DFT results

ordered Y5Ge1.5Si1.5 (P-62m, #189); DFT (r2SCAN); unscreened plasma energy of free electrons 1.67 eV; lowest plasmon 14.32 eV; sunlight absorbed by an opaque piece 53 %; daylight through a 10 nm film 29 %; width of hyperbolic range 0.00 eV; mean interband ε2 from 800 to 2500 nm 17
Y3Pt7Au2 (R-3m, #166); DFT (r2SCAN); unscreened plasma energy of free electrons 2.97 eV; least unscreened plasma energy over polarisations 2.85 eV; plasmonic quality −ε1/ε2 at 633 nm 0.04; sunlight absorbed by an opaque piece 38 %; daylight through a 10 nm film 19 %; width of hyperbolic range 0.00 eV
Cu2Zn (I41/amd); DFT (r2SCAN); unscreened plasma energy of free electrons 8.91 eV; least unscreened plasma energy over polarisations 8.56 eV; lowest plasmon 10.95 eV; plasmonic quality −ε1/ε2 at 633 nm 5.5; sunlight absorbed by an opaque piece 17 %; daylight through a 10 nm film 54 %
La2Pt3ZnSi4 (P-4m2, #115); DFT (r2SCAN); unscreened plasma energy of free electrons 4.65 eV; least unscreened plasma energy over polarisations 2.58 eV; lowest plasmon 15.86 eV; sunlight absorbed by an opaque piece 45 %; daylight through a 10 nm film 31 %; width of hyperbolic range 0.00 eV